Computed values

At the PBEsol on HSE06 geometries level, O<sub>i</sub> in cubic Y<sub>2</sub>O<sub>3</sub> (charge -1, spin 1/2, about C1 symmetry, nucleus: Y with 6 O at 2.24 to 2.30 Å, 4.21 Å from the atom with the most spin) (remark: this charge is never the stable one; the isotropic part lacks core polarization) shows an isotropic ⁸⁹Y hyperfine coupling a of -2.77 MHz and an axial ⁸⁹Y hyperfine coupling b (A∥ = a + 2b) of -1.69 MHz.